DFT results

crystal; space group; case; method; volume [Å3/atom]
Al2Ga2N2PAs; Cm; 2 + 2 superlattice; PET-OMat-S (machine-learned potential); 16.0
monoclinic Ni₂GaSnAl; P2/c, #13; 2 + 2 superlattice; HSE06; 14.9